compound	case	functional	remark	shortest P_ads–Ir_surf bond distance [Å]
PCl3 adsorbed on Ir(111), with a quarter layer of O in fcc hollows (2×2)	coverage 0.98 per nm², intact	vdW-DF2	at best metastable, as a reacted form is lower in r2SCAN+rVV10	2.25